Q: What does r2SCAN ΔSCF on r2SCAN+rVV10 geometries give for a surface Hf atom (bonded to 6 O, and to O of the adsorbate; 1.1 Å below the adsorbate-free surface's top heavy atom) beside the adsorbed product of the step O-H* + MoO2Cl2 → O-MoO2Cl* + HCl on hydroxylated monoclinic HfO2 (001) facet with 7.6 μ-OH groups per nm² (coverage = 0.95/nm2) (remark: its lab check passed, but had no case like this; its calibration, in a metal, may not carry over; the product may have lower forms; less sure for a transition metal in a compound)?
A: The core-level Hf 4f7/2 binding energy (from the vacuum level of the adsorbate-free surface, calibrated to one measured line) is 21.25 eV.

Task: estimate the r2SCAN+rVV10 result for the etch step (*Ge)(*GeH)(*Si)SiH + H2O(g) → (*GeH)(*Si)SiH(OH) + *GeH (H2O breaking the Si-Ge back bond) on Si0.5Ge0.5(100)-(2×1):H (one H per dimer atom) (reacting Si initially bonded to H (1.49 Å), Si (2.36 Å), Ge (2.40 Å) and Ge (2.45 Å), breaking the 2.40 Å bond, cell area 1.22 nm²) (remark: its k-points omit Γ, so the gap may be too wide; one random arrangement of the alloy).
Answer: highest occupied level of the slab (before the step, relative to vacuum) -5.06 eV and lowest unoccupied level of the slab (before the step, relative to vacuum) -3.38 eV